DFT results

| compound | symmetry | case | method | remark | ionization potential (IP) [eV] |
|---|---|---|---|---|---|
| Sb6Se2Te7 | Cm | sheet, 1 layer | rVV10 | doubtful | 5.19 |
| CdHgS2 | Pmc21 | (010) surface, 14.3 Å film | r²SCAN | - | 6.07 |
| (100) tetragonal Cs2CaCl2I2 surface | I4/mmm, tetragonal | 8.1 Å thick layer | HSE | - | 5.82 |
| Ga2AlAs3 | Cc | (010) surface, 6.9 Å film | HSE | - | 5.55 |
| CuAlSe2 | R3m | (11-20) surface, 5.9 Å film | r²SCAN+rVV10 | - | 5.18 |
| tetragonal LiYF4 (lithium yttrium tetrafluoride) | I41/a, tetragonal | (001)-oriented surface, 10.7 Å thick layer | HISS | - | 11.23 |
| (010) monoclinic InGa2P2Sb surface | Cm, monoclinic | 4.1 Å thick layer | sX-LDA | - | 5.72 |
| (100) tetragonal Hg2SeTe surface | P-4m2, tetragonal | 20.2 Å thick layer | HSE | - | 5.33 |
| RhTeBr | P21/m | sheet, 1 layer | r²SCAN+D3(BJ) | - | 6.17 |
| Ba3WO6 | C2/m | (010) surface, 6.1 Å film | GGA-PBEsol | - | 4.37 |
| (110) tetragonal BeCdO2 surface | I-42d, tetragonal | 8.2 Å thick layer | TASK | - | 5.71 |
| tetragonal MgSO4 (anhydrous magnesium sulfate) | I-4, tetragonal | (100)-oriented surface, 10.4 Å thick layer | GGA-PBEsol | - | 8.22 |
| (10-10) rhombohedral Pb4S2SeTe surface | R-3m, rhombohedral | 5.0 Å thick layer | AM05 | - | 4.75 |
| (001) monoclinic CsHgBrI2 surface | P21/m, monoclinic | 8.2 Å thick layer | LDA | - | 6.04 |
| (010) monoclinic SbAlTe3 surface | P21/m, monoclinic | 8.1 Å thick layer | HSE12s | - | 5.74 |
| (100) tetragonal Li2ZnSiS4 surface | I-4, tetragonal | 11.1 Å thick layer | GGA-PBEsol | - | 6.36 |
| (100) orthorhombic CaPtH4 surface | Immm, orthorhombic | 9.6 Å thick layer | GGA-PBEsol | - | 4.98 |
| (001) tetragonal Rb2PdH2 surface | I4/mmm, tetragonal | 19.0 Å thick layer | TASK | - | 1.20 |
| (001) tetragonal CsLiCl2 surface | P4/nmm, tetragonal | 9.4 Å thick layer | HSE | - | 6.75 |
| (100) tetragonal GaAl4P2As3 surface | I-4m2, tetragonal | 5.9 Å thick layer | r²SCAN | - | 5.66 |
| rhombohedral AlCl3 (aluminium trichloride) | R-3, rhombohedral | atomically thin sheet, 2 ML | rev-vdW-DF2 | - | 8.06 |
| (001) monoclinic In2GaAlSe6 surface | C2/c, monoclinic | 7.9 Å thick layer | LDA | - | 5.76 |
| Zn2SiO4 | I-42m | (101) surface, 8.1 Å film | r²SCAN | - | 7.37 |
| (010) orthorhombic AgHgSI surface | P212121, orthorhombic | 11.3 Å thick layer | TASK | - | 6.00 |